Calculated properties

Q: What does r2SCAN give for DyTaO4 (space group C2/c)?
A: The energy of formation is -3.58 eV per atom.

Task: estimate the r2SCAN+rVV10 result for a (112)-oriented surface of double perovskite Ca₂MgTeO₆.
Answer: surface energy 1.73 J/m²